DFT results

crystal, space group, system, method, remark, result
InAs (F-43m) with 6.25% of the In atoms replaced by Si (1.1×10²¹ cm⁻³), -, "periodic dopants (q = 0), undoped r2SCAN+rVV10 cell", r²SCAN, the same calculation in HSE06 missed its lab check, "relative shift in the optical (conductivity) effective mass caused by the spin–orbit interaction (undoped host, rigid-band model, matched electron concentration) 0.0 %"
oxygen–gallium neutral-atom pair in isolation, -, "b = 0 trajectory on the lowest electronic state found, as a function of relative translational energy", scalar-relativistic MP2, not checked against measurements, closest-approach distance at 1 eV 1.288 Å; closest-approach distance at 3 eV 1.247 Å; closest-approach distance at 10 eV 1.149 Å; closest-approach distance at 30 eV 1.003 Å; closest-approach distance at 100 eV 0.788 Å; closest-approach distance at 300 eV 0.579 Å
a-Al2O3 with an OH site density of 7.2 sites/nm², -, "reaction AlMe2(OiPr) → AlC5H13O(H)* (in which the surface's O-H bond parts, with what it took from the surface in brackets; AlMe2(OiPr) = isopropoxodimethylaluminium), A = 1.11 nm², P = 10 Pa", transition-state theory on ωB97M-V//r2SCAN+rVV10, "r2SCAN+rVV10 missed its lab check on sticking probabilities; includes a surface proton's move; no saddle was found; one patch of a glass that a learned potential made; the product can fall back, so it assumes a further step that takes 1 s; the slab has a lower form", "lg(r_net / s⁻¹) per site, competing pathways excluded, T = 150 °C -1.0; lg(r_net / s⁻¹) per site, competing pathways excluded, T = 250 °C -0.7; lg(r_net / s⁻¹) per site, competing pathways excluded, T = 350 °C -0.5; lg(r_net / s⁻¹) per site, competing pathways excluded, T = 450 °C -0.4"
Au 6-mer on clean Si(100) reconstructed p(2×2) with buckled dimers, -, "lowest-energy geometry found, no chemical reaction with the support", rev-vdW-DF2, "the same calculation in r2SCAN+rVV10 missed its lab check; may include a change of the surface itself; a larger cell may hold a lower, longer shape; rests on an intact structure that is metastable against reacting with the surface", "E_b/n relative to isolated adatoms (positive = attractive) 0.13 eV; reaction energy for cluster(N) → cluster(N−1) + isolated adatom, all adsorbed 0.18 eV"
gas-phase dissociative electron attachment e⁻ + MoO2Cl(OMe) → MoO2Cl + OCH3⁻, -, -, r2SCAN-D4//ωB97X-D3(BJ), not checked against measurements, 0 K thermochemical threshold energy 2.79 eV
gaseous Al(acac), -, name: (acetylacetonato)aluminium, ωB97M-V//ωB97X-D3(BJ), -, 2S+1 (ground state) 1
gas-phase reaction WO2(OMe)2 → WO2(OMe) + OMe, -, -, a collision-limit estimate on r2SCAN-D4//PBE0-D3(BJ), not checked against measurements, upper limit of log10 k∞ (k∞ in s⁻¹) at 200 °C -28.5; upper limit of log10 k∞ (k∞ in s⁻¹) at 300 °C -20.1; upper limit of log10 k∞ (k∞ in s⁻¹) at 400 °C -14.3
clean molybdenum (110) surface, -, "reaction Mo(PhEt)2 → C16H19Mo* + H* (by C-H scission; Mo(PhEt)2 = bis(ethylbenzene)molybdenum) at a full inhibitor layer of pyridine (bound by pyridine → C5H4N* + ½ H2; 4.6 per nm²), less one molecule per cell,, A = 1.54 nm², P = 10 Pa", transition-state theory on rev-vdW-DF2//r2SCAN+rVV10, not checked against measurements; a spectator ligand has slipped on or left its metal; a structure isn't fully relaxed; assumes that the H is carried off; with estimated vibrations, "lg(r_net / s⁻¹) per site, competing pathways excluded, T = 150 °C -13.9; lg(r_net / s⁻¹) per site, competing pathways excluded, T = 250 °C -11.6; lg(r_net / s⁻¹) per site, competing pathways excluded, T = 350 °C -10.1"
amorphous In-Ga-Zn oxide (In:Ga:Zn = 1:4:1), -, "O atom (bonded to 1 In and 3 Ga; to 1 In and 2 Ga without the defect; 3.33 Å from the defect) at an O vacancy holding one H (charge -1; as H on metal; the missing O was bonded to 1 In and 2 Ga; nearest metals Ga at 1.7 Å, In at 1.8 Å, Ga at 2.3 Å, Ga at 3.2 Å and Ga at 3.3 Å)", r²SCAN, "not checked against measurements; a learned potential made the glass; metals trap two of the electrons, and in HSE06 such forms are almost never as stable as charge +1; without the cell's charged background, about 0.2 eV higher per unit of positive charge; with the core hole its sign may differ", "O 1s binding energy shift in the initial-state approximation, relative to the O mean in the pristine film 0.22 eV; O 1s BE shift (initial state only, same atom, defective minus pristine) 0.08 eV"
"(Mg, Ti)-codoped w-AlN with Mg on 8.33% and Ti on 8.33% of cation sites", -, "(0001) film, -2% biaxial strain, one Al40Mg4Ti4N48 SQS", PBEsol, not checked against measurements, clamped static relative permittivity perpendicular to the c axis 8.85; static dielectric constant along c at fixed strain 11.05
amorphous phase of InGaZnO4 (270 K/ps quench), -, "H atom (neighbours Ga at 1.67 Å (which has 5 O), Zn at 1.79 Å (3 O); nearest O at 2.52 and 2.63 Å) at an O vacancy holding one H (charge +1; as H on metal; the missing O was bonded to 1 In, 1 Ga and 2 Zn; nearest metals Ga at 1.9 Å, In at 2.2 Å, Zn at 2.3 Å, Zn at 2.5 Å and Zn at 3.6 Å)", HSE06 on r2SCAN geometries, "such values missed their lab check, which had only other elements; a learned potential made the glass; includes a lasting rearrangement of the glass", ²H NMR quadrupolar coupling parameter C_Q 0.077 MHz; EFG asymmetry parameter η 0.08
"amorphous Si2N2O surface terminated with 1.7 NH2, 3.4 OH and 3.4 NH groups per nm²", -, "reaction N-H* + PCl3 → N-PCl2* + HCl, 1.18 nm² periodic slab model", rev-vdW-DF2//r2SCAN+rVV10, not checked against measurements; its edge-sharing tetrahedra may be unusually reactive; one patch of a glass that a learned potential made; the slab has a lower form, reaction energy from the separated reactants to the separated products -0.15 eV
metathesis reaction GeCl4 + Si2H6 → GeHCl3 + SiH3SiH2Cl in the gas phase, -, -, ωB97M-V//ωB97X-D3(BJ), not checked against measurements, ΔH of reaction at 298 K -26.9 kJ mol⁻¹; Gibbs free energy of the products relative to the reactants at 100 °C and 1 bar -37.6 kJ mol⁻¹; Gibbs free energy of the products relative to the reactants at 200 °C and 1 bar -40.4 kJ mol⁻¹; Gibbs free energy of the products relative to the reactants at 300 °C and 1 bar -43.0 kJ mol⁻¹; Gibbs free energy of the products relative to the reactants at 400 °C and 1 bar -45.6 kJ mol⁻¹
Si0.5Ge0.5(100)(2×1) with one F per dimer atom, -, "etch step (*Ge)2(*SiF)GeF + HF(g) → (*Ge)(*SiF)GeF2 + *GeH (HF breaking the Ge-Ge back bond), in-plane supercell area: 1.22 nm2", rev-vdW-DF2//r2SCAN+rVV10, not checked against measurements; one random arrangement of the alloy, adsorption energy before reaction (negative if bound) -0.49 eV; reaction energy with the separated reactants as the zero of energy 0.14 eV
RuO(ads) on B-precovered Ru(0001) with an B areal density of 23.6 × 10^14 cm⁻², -, periodic surface cell of 1.02 square nanometres, rev-vdW-DF2, the surface itself rearranges; the layer has a lower arrangement that the search missed; the search may have missed a lower arrangement of the layer, closest Ru(ads)–B(surf) contact 2.01 Å; nearest-neighbor distance from adsorbate Ru to surface Ru 2.83 Å; closest O(ads)–B(surf) contact 1.27 Å; adsorbate Ru–O bond length 2.12 Å
a-SiO2 with an OH site density of 4.1 sites/nm², -, "reaction O-[C3H9Si]* + Hf(MeCp)2Me(OMe) → O-Hf(MeCp)2(OMe)* + [C3H9Si]Me (Hf(MeCp)2Me(OMe) = methoxo(methyl)bis(methylcyclopentadienyl)hafnium) at a full inhibitor layer of (dimethylamino)trimethylsilane (bound by SiMe3(NMe2) + H* → SiC3H9* + C2H7N; 2.8 per nm²), less one molecule per cell,, 1.45 nm² periodic slab model", ωB97M-V//r2SCAN+rVV10, not checked against measurements; an unconfirmed saddle; one patch of a glass that a learned potential made; the slab has a lower form, ΔE‡ relative to the separated reactants 1.34 eV; activation barrier relative to the adsorbed state 2.48 eV
cubic BP, -, "Mg atom occupying a B lattice site, charge state -1, free-carrier scattering neglected, defect concentration 1 × 10²⁰ cm⁻³", PBEsol (partly with r2SCAN force constants) + T-matrix and Boltzmann transport, the same calculation in r2SCAN missed its lab check on dopants that give free carriers, lattice thermal conductivity at 300 K with a boundary scattering length of 20 nm 24.9 W/mK; lattice thermal conductivity at 300 K with a boundary scattering length of 100 nm 52.5 W/mK; lattice thermal conductivity at 300 K with a boundary scattering length of 1000 nm 87.8 W/mK
Si(001)-2×1 with H background coverage around the reaction site and one As surface atom at the nearest like site not bonded to that site, -, "reaction SiH2Cl2(g) → SiH2Cl* + Cl* (dissociative adsorption) at the two atoms of one dimer (bare Si and bare Si), no As–H bond, A = 2.36 nm²", rev-vdW-DF2//r2SCAN+rVV10, r2SCAN+rVV10 missed its lab check on barriers, E_a from the adsorbed state 0.09 eV; ΔE_TS with reactants at infinite separation as reference -0.33 eV; reverse barrier 1.93 eV; energetic span of the reaction path (largest rise from any state to a later one) 0.09 eV
gaseous MoMe(CO)2, -, name: dicarbonyl(methyl)molybdenum, binary-encounter-Bethe (BEB) theory on Hartree-Fock orbitals with an ωB97M-V threshold, not checked against measurements; Hartree-Fock's electronic state may differ from DFT's, 8 eV total electron ionisation (EI) cross-section 0.131 Å²; 10 eV total electron ionisation (EI) cross-section 0.728 Å²; 12 eV total electron ionisation (EI) cross-section 1.64 Å²; 15 eV total electron ionisation (EI) cross-section 2.98 Å²; 20 eV total electron ionisation (EI) cross-section 5.72 Å²; 30 eV total electron ionisation (EI) cross-section 9.94 Å²
Ge (Fd-3m) with Sb on 1.85% of the Ge sites (8.1×10²⁰ cm⁻³), -, "periodic array of neutral dopants, at the undoped r2SCAN lattice, no spin-orbit coupling, conduction band edge taken at L", HSE06 on r2SCAN geometries, not checked against measurements, free-electron density normalized to the dopant density (n/N_dop) 1
H_i at the a-SiO2/a-InGaZnO4 interface (model no. 2), -, "on the a-SiO2 side, 2.0 Å from interface 2, bonds: 1 O at charge +1, 1 Ga and 1 In at charge -1", HSE06, one site in one model; one charge is only metastable; its depth differs with its charge; this method missed its lab check; includes rebonding, "total mass-weighted displacement, +1/-1 12.7 amu^½ Å"
W, Im-3m, "impurity-diffusion jump of one platinum atom into a neighboring tungsten vacancy, jump vector (0.5, 0.5, 0.5) in fractional coordinates, jump length 2.74 Å", LAK + a wind-force scattering model, the same calculation in r2SCAN missed its lab check; its sign is often wrong in transition metals, "electromigration wind-force coefficient K, Z*_wind × ρ, with j parallel to the jump vector (negative = force in the direction of electron flow) -479 μΩ cm"
polar orthorhombic (Pca21) HfO2 with N on 3.12% of the anion sites and F on 3.12% of the anion sites, -, "0 GPa, relaxed Hf32O60N2F2 supercell, single domain, 1-axis on the long axis, 3-axis on the polarization vector as defined from cubic fluorite", LDA, not checked against measurements, C44 93 GPa; C55 99 GPa; C66 138 GPa
the gas-phase dissociative electron attachment e⁻ + SiHCl2I → SiCl2I + H⁻, -, -, CCSD(T)//ωB97X-D3(BJ), not checked against measurements, 0 K thermochemical threshold energy 3.07 eV